Computed values

Task: estimate the r2SCAN+rVV10//rev-vdW-DF2 result for the surface dissociation step NHN* + * → N2* + H* on N/Ti-terminated TiN(100) (remark: the same calculation in rev-vdW-DF2 missed its lab check; the saddle is mainly another motion than the bond's breaking).
Answer: activation energy from the adsorbed reactant 0.68 eV

Q: What does r2SCAN+rVV10//rev-vdW-DF2 give for the reaction CHCHC* → CCHC* + H* on Rh(111) (remark: the same calculation in rev-vdW-DF2 missed its lab check; the slab's lower magnetic state isn't used)?
A: The activation energy from the adsorbed reactant is 0.75 eV.

Task: estimate the rev-vdW-DF2 result for the dissociation of adsorbed CH3CNHCH3 into adsorbed CH3CNHCH2 and H on Ru(10-15) (remark: this method missed its lab check).
Answer: activation energy from the adsorbed reactant 0.61 eV

Q: What does RPBE//rev-vdW-DF2 give for cyclo[CH(SiCl2)CHCHCHCH](ads) → C5H5(ads) + SiCl2(ads) over Ni/Si-terminated NiSi (111) (remark: the barrier may be too low, as DFT didn't follow the whole path)?
A: The activation energy from the adsorbed reactant is 0.43 eV.

Q: What does r2SCAN+rVV10//rev-vdW-DF2 give for the reaction CCHCCHCO* → CHCCHC* + CO* on Ir(111) (remark: the same calculation in rev-vdW-DF2 missed its lab check)?
A: The activation energy from the adsorbed reactant is 0.75 eV.

Task: estimate the r2SCAN+rVV10//rev-vdW-DF2 result for the dissociation of adsorbed C2H5 into adsorbed C2H4 and H on Ni(111) (remark: the same calculation in rev-vdW-DF2 missed its lab check).
Answer: activation energy from the adsorbed reactant 0.29 eV

Task: estimate the optB88-vdW//rev-vdW-DF2 result for the reaction Al(acac)(CH3)* → Al(acac)* + CH3* on Mo(321) (acac: acetylacetonate) (remark: the same calculation in rev-vdW-DF2 missed its lab check).
Answer: activation energy from the adsorbed reactant 0.28 eV

Q: What does rev-vdW-DF2 give for decomposition of adsorbed CoH(PF3)4 to adsorbed CoH(PF3)3 and adsorbed PF3 on Al/Co-terminated CoAl(110) (remark: this method missed its lab check; only an estimate, as no saddle converged; a reactant or product has no intact minimum; further bonds break past the saddle)?
A: The activation energy from the adsorbed reactant is 1.19 eV and the saddle-point energy with respect to the gaseous reactant is 0.65 eV.

Q: What does RPBE//rev-vdW-DF2 give for the reaction CH3OH* → CH2OH* + H* on N-terminated ε-TaN(10-11)?
A: The activation energy from the adsorbed reactant is 0.99 eV and the saddle-point energy with respect to the gaseous reactant is 0.13 eV.

Task: estimate the rev-vdW-DF2 result for the reaction Ni(dmap)2* → Ni(CH3N(CH3)CHCH(CH3)O)(dmap)* + H* on Si-terminated NiSi2(111) (dmap: 1-dimethylamino-2-propoxide) (remark: this method missed its lab check).
Answer: activation energy from the adsorbed reactant 2.01 eV and saddle-point energy with respect to the gaseous reactant 0.51 eV

Task: estimate the optB88-vdW//rev-vdW-DF2 result for the reaction cyclo[CH(SiCl)CHCHCHCH]* → cyclo[CH(Si)CHCHCHCH]* + Cl* on Si-terminated TaSi2(10-12) (remark: the same calculation in rev-vdW-DF2 missed its lab check).
Answer: activation energy from the adsorbed reactant 0.44 eV

Q: What does rev-vdW-DF2 give for the reaction AlH(CH3)2Cl* → AlH(CH3)Cl* + CH3* on Al/Sc-terminated Al3Sc(111) (remark: this method missed its lab check)?
A: The activation energy from the adsorbed reactant is 0.88 eV.

Q: What does r2SCAN+rVV10//rev-vdW-DF2 give for the reaction Mo(N(CH3)2)* → Mo(CH3NCH2)* + H* on Si-terminated tetragonal MoSi2(112) (remark: the same calculation in rev-vdW-DF2 missed its lab check; the barrier may be too low, as DFT didn't follow the whole path)?
A: The activation energy from the adsorbed reactant is 0.51 eV.

Task: estimate the rev-vdW-DF2 result for the reaction OH* → H* + O* on Sc/Si-terminated ScSi(010) (axes c < a < b) (remark: this method missed its lab check; the program warned about an electronic state).
Answer: activation energy from the adsorbed reactant 1.21 eV

Q: What does r2SCAN+rVV10//rev-vdW-DF2 give for the elementary step CH3N(CH2)CHCHN(CH2)CH2* → CH3N(CH)CHCHN(CH2)CH2* + H* on the Ni-terminated (100) surface of δ-Ni2Si (axes b < a < c) (remark: the same calculation in rev-vdW-DF2 missed its lab check)?
A: The activation energy from the adsorbed reactant is 0.86 eV.

Task: estimate the RPBE//rev-vdW-DF2 result for surface decomposition of CH3N* to CH2N* + H* on the Al termination of θ-CuAl2(001).
Answer: activation energy from the adsorbed reactant 1.39 eV

Task: estimate the optB88-vdW//rev-vdW-DF2 result for the reaction cyclo[CH2CH2CH2CH2CH2]* → cyclo[CH2CH2CH2CH2CH]* + H* on Cu(111) (remark: the same calculation in rev-vdW-DF2 missed its lab check).
Answer: activation energy from the adsorbed reactant 1.51 eV and saddle-point energy with respect to the gaseous reactant 0.97 eV

Q: What does rev-vdW-DF2 give for CHCHCHC* decomposition to CHCHC* and CH* over the Si-terminated (210) facet of HfSi (lattice parameters ordered b < c < a) (remark: this method missed its lab check)?
A: The activation energy from the adsorbed reactant is 1.31 eV.

Q: What does RPBE//rev-vdW-DF2 give for NH3* dissociation to NH2* + H* on Si-terminated PtSi(011) (cell axes ordered b < a < c)?
A: The activation energy from the adsorbed reactant is 0.88 eV and the saddle-point energy with respect to the gaseous reactant is 0.10 eV.

Task: estimate the rev-vdW-DF2 result for the reaction Ta(N(CH3)2)3* → Ta(N(CH3)2)2* + N(CH3)2* on Al-terminated Al3Ta(110) (remark: this method missed its lab check).
Answer: activation energy from the adsorbed reactant 1.01 eV

Q: What does r2SCAN+rVV10//rev-vdW-DF2 give for the reaction SiH3I* → SiH3* + I* on Si-terminated ZrSi2(021) (axes c < a < b) (remark: the same calculation in rev-vdW-DF2 missed its lab check)?
A: The activation energy from the adsorbed reactant is 0.03 eV and the saddle-point energy with respect to the gaseous reactant is -0.54 eV.

Q: What does rev-vdW-DF2 give for Co(CH2CHCH2)(CO)* → Co(CO)* + CH2CHCH2* on Si-terminated CoSi2(111) (remark: this method missed its lab check)?
A: The activation energy from the adsorbed reactant is 0.63 eV.

Task: estimate the RPBE//rev-vdW-DF2 result for Al(CH3)ClF* ⟶ Al(CH3)F* + Cl* at the Al-terminated (110) facet of γ-phase TiAl.
Answer: activation energy from the adsorbed reactant 0.26 eV and saddle-point energy with respect to the gaseous reactant -0.86 eV

Task: estimate the RPBE//rev-vdW-DF2 result for Al(C2H5)3* → Al(C2H5)2* + C2H5* on Al-terminated RuAl(100).
Answer: activation energy from the adsorbed reactant 0.70 eV and saddle-point energy with respect to the gaseous reactant 0.40 eV

Q: What does RPBE//rev-vdW-DF2 give for the surface dissociation step Al(C2H5)F2* + * → Al(C2H5)F* + F* on Al/Ni-terminated NiAl(110)?
A: The activation energy from the adsorbed reactant is 0.66 eV and the saddle-point energy with respect to the gaseous reactant is -0.31 eV.